PBEsol predicts that a sheet of HfSSe has a lattice constant a of 3.555 Å, a mean distance to the nearest neighbour of 2.591 Å, a height between the outermost atoms of 3.235 Å and a mean distance from Hf to its 6 nearest neighbours of 2.615 Å.
PBE+D3(BJ) predicts that a substitutional As impurity at the Te site (As_Te) in skippenite (Bi2Se2Te) (25% As doping) has a lattice constant a of 4.184 Å, a lattice constant c of 28.60 Å, a mean distance from the doped site to its 6 nearest neighbours of 3.066 Å and a change in volume per atom of -2.922 %.